Simulation summary

Formula, Space group, Case, Functional, Remark, Result
CdAs, "F-43m, No. 216", -, GGA-PBE, -, formation energy from the elements 0.18 eV atom⁻¹
Ag3Cu4Al5, "Cmm2, No. 35", under an applied pressure of 20 GPa, PET-OMat-S (machine-learned potential), -, cell volume per atom 13.4 Å³/atom
Pb2MnS3, "C2/m, No. 12", under biaxial strain of +0.8% in the (100) plane, GGA-PBEsol, -, net magnetization 0.00 μB per atom
Sc4AlN5, "R-3m, No. 166", "-3.6% (0001) biaxial strain, out-of-plane dimension fixed", PW91, doubtful: the gap is so narrow that the bands may be crossed or inverted, calculated band gap 0.04 eV